With rev-vdW-DF2, we obtain for Hf(HBr)(NH2)Br3 on the Hf/N-terminated (100) surface of HfN an adsorbate Hf–N bond length of 2.20 Å and an adsorbate N–H bond length of 1.03 Å.